[r2SCAN+D3(BJ)] oxovanadium(V) phosphate (VPO₅) (space group #129), atomically thin sheet, 2-layer slab: directionally averaged hole effective mass (harmonic mean) = 1.541 m₀
[r2SCAN meta-GGA] As₂NaPb₂Rb (space group #156): directionally averaged hole effective mass (harmonic mean) = 0.377 m₀
[DFT (PBEsol)] Cd2GaNO2 (space group Cmc21): directionally averaged hole effective mass (harmonic mean) = 0.979 m₀
[HSE06 hybrid DFT] Be₃S₃TeZn (space group #160): directionally averaged hole effective mass (harmonic mean) = 0.403 m₀, maximum zone-centre phonon frequency ω_max of the modelled cell = 616.3 cm⁻¹, alloy formation enthalpy from the P4̄3m parent compounds Be₃ZnTe₄ and Be₃ZnS₄ = 78.93 meV atom⁻¹
[r2SCAN meta-GGA] Cd₂Mg₂S₃Te (space group #156): directionally averaged hole effective mass (harmonic mean) = 0.367 m₀
[PBEsol+D3(BJ)] Al₃C₆Ga₅ (space group #6): directionally averaged hole effective mass (harmonic mean) = 0.468 m₀
[TPSS] Mg2ZrTiO6 (space group R3) (remark: doubtful): directionally averaged hole effective mass (harmonic mean) = 2.056 m₀
[DFT-LDA] In₂S₃Si (space group #2), atomically thin sheet, layer number N = 1: directionally averaged hole effective mass (harmonic mean) = 1.475 m₀
[rVV10] CaS₅Sn₂ (space group #59), atomically thin sheet, 3-layer slab: directionally averaged hole effective mass (harmonic mean) = 0.764 m₀
[r2SCAN+rVV10] MoS₄Te₄W₃ (space group #8): directionally averaged hole effective mass (harmonic mean) = 1.034 m₀
[rVV10] Br₂SeSr₂ (space group #166): directionally averaged hole effective mass (harmonic mean) = 0.811 m₀, Hill shear modulus = 11.50 GPa, Young's modulus E in the Hill approximation = 29.43 GPa, elastic stiffness c11 = 49.10 GPa, elastic stiffness c12 = 14.50 GPa
[r2SCAN meta-GGA] Cl₃F₃LuY (space group #42) (remark: doubtful): directionally averaged hole effective mass (harmonic mean) = 1.476 m₀